Calculated properties

tetragonal P42/nmc Hf0.5Zr0.5O2 with Y and Ta substituting 3.12% and 3.12% of the cations, respectively, unstressed, disorder represented by a single Hf15Zr15YTaO64 quasirandom cell | DFT-LDA (remark: not checked against measurements) | shortest edge of the pseudocubic cell: 5.020 Å | middle edge of the pseudocubic cell: 5.025 Å | longest edge of the pseudocubic cell: 5.112 Å
Hf0.5Zr0.5O2 in the tetragonal P42/nmc structure with Al replacing 18.8% of the cations, charge-balanced by vacancies on 4.69% of the O sites, unstressed, disorder represented by a single Hf13Zr13Al6O61 quasirandom cell | r2SCAN meta-GGA (remark: not checked against measurements; the tetragonal cell is distorted, and is tetragonal only on average) | shortest edge of the pseudocubic cell: 5.015 Å | middle edge of the pseudocubic cell: 5.040 Å | longest edge of the pseudocubic cell: 5.162 Å
P42/nmc-phase HfO2 with 1.56% O-site vacancies left uncompensated, lattice-matched to the (111) plane of the polar phase at 0% biaxial strain, in its own lowest-energy orientation, Hf32O63 supercell | DFT-LDA (remark: not checked against measurements) | shortest edge of the pseudocubic cell: 4.998 Å | middle edge of the pseudocubic cell: 4.999 Å | longest edge of the pseudocubic cell: 5.111 Å
La/Ta-codoped ZrO2 in the antipolar Pbca phase, 6.25 cation% La and 6.25 cation% Ta, unstressed, disorder represented by a single Zr28La2Ta2O64 quasirandom cell | DFT-LDA (remark: not checked against measurements) | shortest edge of the pseudocubic cell: 5.023 Å | middle edge of the pseudocubic cell: 5.062 Å | longest edge of the pseudocubic cell: 5.224 Å